Simulation summary

formula; system; method; remark; result
Si(100)-(2×1), with one NH2 and one H on each dimer, and every NH2 on the same side of the row; "surface Si atom (bonded to H and 3 Si; 1.7 Å below the surface's top heavy atom; one of 4 alike)"; PBEsol ΔSCF on r2SCAN+rVV10 geometries; -; "Si 2p3/2 ionization potential (IP, relative to vacuum, aligned to one experimental line) 103.62 eV; binding energy offset of the silicon 2p3/2 photoemission peak from the substrate's own peak 0.23 eV"
dehydrated a-SiO2 surface carrying free OH groups (1.4 per nm²) alongside strained, exposed Si atoms; "surface Si atom (bonded to 4 O, and to O of the adsorbate; 1.4 Å below the adsorbate-free surface's top heavy atom) beside intact adsorbed RuO4, at a coverage of 0.69/nm²"; r2SCAN ΔSCF on r2SCAN+rVV10 geometries; "its lab check passed, but had no case like this; one small patch, and a learned potential made the glass; the surface is metastable, as it has a lower form"; "E_B(Si 2p3/2) (adsorbate-free surface E_vac = 0, calibrated to one experimental line) 109.41 eV; binding energy offset of the silicon 2p3/2 photoemission peak from the substrate's own peak 0.60 eV; initial-state Si 2p3/2 chemical shift referenced to the substrate signal 0.92 eV; final-state relaxation term in BE(Si 2p3/2) − BE(substrate Si 2p3/2) -0.32 eV"